Calculated properties

r2SCAN+rVV10 gives Al2 Ba1 I6 Te1 [P-1] a largest Brillouin figure n⁷p²/ρv of 1269.9 10⁻⁹ m² s/kg, a change of the mean refractive index with pressure of 95.57 10⁻³ per GPa, a largest stress-optic coefficient of 49.74 per TPa and a largest acousto-optic figure of merit for longitudinal sound of 282.3 10⁻¹⁵ s³/kg.